Task: estimate the r2SCAN result for an unsupported 1.91-nm-thick nanosheet with (001) faces, made of RhSi (rhodium monosilicide) (Pnma) (24 atomic layers thick, terminated on each side by Si 0.93 Å above the next Rh plane before relaxation, current in the [100] direction at 300 K) (remark: not checked against measurements).
Answer: width-normalized ballistic conductance 2.65 G₀/nm, Sharvin conductance per unit cross section GSh/A 0.107 ×10¹⁵ S/m², ballistic conductance per unit area normalised by its bulk value 0.917 and electrical conductivity normalized to the bulk value for the same constant relaxation time 0.832

Q: What does RPBE on r2SCAN geometries give for Na migration by the interstitial mechanism in Nb2N (P-31m) (remark: not checked against measurements)?
A: The in-plane migration barrier, (001) plane is 0.50 eV, the migration barrier in all three dimensions is 1.05 eV and the dissolution energy of Na at the rate-limiting saddle point (reference: bulk sodium) is 8.30 eV.

Task: estimate the HSE06 ΔSCF on r2SCAN+rVV10 geometries result for a Mg atom (bonded to 2 C, and to 2 O of the surface) of intact adsorbed MgCp2 on pristine anatase TiO2(101) (coverage 0.86 × 10¹⁴ cm⁻²) (remark: its lab check passed, but had no case like this; partly dissociated, with a bond stretched by over 18%; its calibration, in a metal, may not carry over).
Answer: Mg 2p3/2 binding energy (referenced to the vacuum level of the adsorbate-free surface, calibrated to one measured line) 55.82 eV

Task: estimate the ωB97X-D3(BJ) result for the homogeneous gas-phase protolytic reaction between SiH2ClOH and H2O producing SiH2(OH)2 and HCl.
Answer: molar activation entropy from infinitely separated reactants along the singlet reaction path at 1 bar and 298 K -160.5 J/(mol K) and zero-point energy correction to the activation enthalpy from separated reactants (singlet pathway) 11.7 kJ mol⁻¹